First-principles data

Crystal  System  Method  Remark  Integrated IR absorption intensity per cell, polarised along the surface normal [km/mol]
α-cristobalite SiO2(101) slab bearing 4.9 single silanols (≡Si-OH) per square nanometer of surface  band of the wag of CH2 bonded to two C (mixed with the C-C stretch of CH2 bonded to two C; C-C stretch of CH bonded to two C and Ir; the lower in wavenumber of 2 such; one mode per cell) at the reacting site after the step O-H* + Ir(MeCp)(chd) → O-Ir(chd)* + MeCpH (chd = 1,3-cyclohexadiene), 1.6 nm² surface cell  r2SCAN+rVV10  not checked against measurements; the product may have lower forms  0.7